| formula | system | functional | remark | oxygen-17 quadrupolar coupling C_Q [MHz] | quadrupolar asymmetry parameter ηQ |
|---|---|---|---|---|---|
| amorphous InGaZnO4 quenched at 3 K/ps | O atom (bonded to 1 In, 1 Ga and 1 Zn; 3.16 Å from the defect) at an O vacancy (charge 0; the missing O was bonded to 3 In and 1 Zn; nearest metals In at 1.4 Å, In at 2.0 Å, In at 2.7 Å, Zn at 2.7 Å and Ga at 3.1 Å) | DFT-r2SCAN | such values missed their lab check; a learned potential made the glass; it may ionize in a larger cell | 4.55 | 0.37 |